| Compound | Symmetry | Method | Energy of formation [eV per atom] |
|---|---|---|---|
| Sr5Mg2Zn | Pbam, orthorhombic | DFT-r2SCAN | -0.04 |
| La3NiGa5 | P-62m, hexagonal | DFT-r2SCAN | -0.63 |
| LaZnSbS | R-3m, rhombohedral | r²SCAN+rVV10 | -1.32 |
| La2Ag3Au2 | C2/m | DFT-r2SCAN | -0.54 |